Calculated properties

Compound  System  Functional  Remark  Single stable charge state over the full range of EF in the Ge gap [e]
H_i in the interfacial region of GeO2 on Ge(111)  on the a-GeO2 side, 2.2 Å from interface 1, bonds to O: 1 at charge +1, 1 at charge -1  HISS  one site in one model; shallow levels aren't counted  1